Within hybrid DFT (HSE06), titanium-site niobium (Nb$_{\mathrm{Ti}}$) (site 2 of 2) in orthorhombic TiTaRu$_{2}$ [Cmmm] (1 in every 6 substituted) is found to have a density of states within about 0.4 eV of the Fermi energy of 0.616 states/eV per atom.
Within hybrid DFT (HSE06), a neutral copper monovacancy (V$_{\mathrm{Cu}}$) (next to 1 Au, 1 Cu and 6 Sn) in trigonal AuCuSn$_{2}$ [P-3m1] (supercell of 36 atoms) is found to have a density of states within about 0.4 eV of the Fermi energy of 0.298 states/eV per atom.